Computed values

an extra Ni atom in amorphous ZrO2, charge 0, mean over cells' lowest sites; r2SCAN (remark: this method missed its lab check; a learned potential made the glass); nearest-neighbour distance from Ni: 1.85 Å
excess Ni atom in non-crystalline GeSe, charge -1, mean over cells' lowest sites; r2SCAN (remark: this method missed its lab check; a learned potential made the glass); nearest-neighbour distance from Ni: 2.29 Å
titanium in P6_3/mmc, no. 194, Ni on Ti's site at the I2 stacking fault on (0001); r2SCAN (remark: this method probably overstates the magnetism); nearest-neighbor distance of Ni on the site nearest the fault plane: 2.813 Å; nearest-neighbor distance of Ni far from the fault: 2.777 Å; V_rel (far from the fault): -8.6 Å^3
gallium monoarsenide in F-43m, no. 216, interstitial Ni at the Ga core of the perfect 60° dislocation, Burgers vector 1/2⟨110⟩, line along ⟨110⟩, glide plane (111), core structure: glide set, with a 5/7 ring and a single period, one defect per 16.0 Å of line; r2SCAN; Ni nearest-neighbour distance at the dislocation core (q = 0): 2.38 Å; Loewdin partial charge of the nickel atom at the dislocation core, for overall defect charge 0: 0.59 e; distance of the lowest-energy site from the dislocation core centre, charge state 0: 1.4 Å; excess Voronoi cell volume in the defect-free core at its preferred segregation site (charge state 0): 4.3 %